Computed values

lone Cu adatom on an Ni-doped Cu(100) surface (1/4 of top-layer sites substituted); RPBE (remark: the same calculation in r2SCAN+rVV10 missed its lab check on metal adatoms; the added element's arrangement is assumed); adsorption energy referenced to the isolated gas-phase atom (negative if bound) -2.628 eV